formula	space group	system	theory	result
MoPb12RbS14(3-1-24) slab	R-3, #148	-	r2SCAN+rVV10	ionization energy 4.02 eV
AlBaInO4	P6_3, #173	-	DFT (r2SCAN)	formation energy -2.68 eV/atom
Ga3S11TeY15	P1, #1	-	DFT (r2SCAN)	formation energy -1.93 eV/atom
In5La3O12	Ia-3d, #230	neutral vacancy on the O sublattice	DFT (r2SCAN)	total magnetic moment change ΔM upon vacancy formation 0.00 Bohr magnetons
AlGaGe4Ir4Pd2Te6	P2_1, #4	-	r2SCAN+rVV10	formation energy -0.46 eV/atom
Hf3O12Sc4	P-1, #2	-	DFT-PBEsol	cell volume per atom 11.5 A^3/atom
In2SeTe	R3m, #160	-	DFT (r2SCAN)	total magnetic moment per atom 0.00 μB/atom
Ca2HfO6Si	P2_1/c, #14	Cu interstitial	r2SCAN, against HSE06's band edges	donor transition level below the conduction band minimum 1.46 eV; acceptor charge transition level referenced to the VBM 5.19 eV; energy separation between the deepest defect level and the nearest band edge 2.17 eV